Calculated properties

DFT (r2SCAN) predicts that the (112) surface plane of intermetallic YNb2Al4 (I4/mmm, no. 139) has a work function of 3.89 eV. DFT-PBEsol predicts that the (211) surface plane of intermetallic Mo3Fe (Pm-3n, no. 223) has a work function of 4.35 eV. DFT (r2SCAN) predicts that the (100) surface plane of intermetallic Na2HgSn (Cmcm, no. 63) has a work function of 2.70 eV. DFT (r2SCAN) gives the (130) surface plane of Cr4CH2 (Pbam, no. 55) a work function of 4.30 eV.